Within DFT (r2SCAN), a (211) slab of TaW₂Pd (P4₂/mmc, No. 131) is found to have a specific surface energy of 2.72 J/m². Within r²SCAN+U, scaled to measurement, RbMgBO3 (P213) is found to have a r2SCAN+U-derived photon energy of Mn(II) emission of 1.98 eV. La₃SmNi₄ (Pm, No. 6) was studied in DFT (r2SCAN), where its B0 equals 64 GPa. Within HSE06 without dispersion (on r²SCAN+U+rVV10's structures), Ag₃Co₃MnO₈ (P2/m, No. 10) (scheme: MBD-FI, parts: layers) is found to have a HSE06 exfoliation energy without dispersion correction of -6.6 meV Å⁻².